According to DFT (LDA), LiFeP in P4/nmm (under uniaxial strain of +1.5% in the [001] direction) has an average DOS within approximately ±0.2 eV of the Fermi level of 0.513 states/eV per atom, an E_strained − E_unstrained of 0.869 meV per atom and a tension-positive uniaxial stress of 1.651 GPa.
According to DFT (LDA), ZrSSe in P3m1 has a bulk elastic modulus of 40 GPa.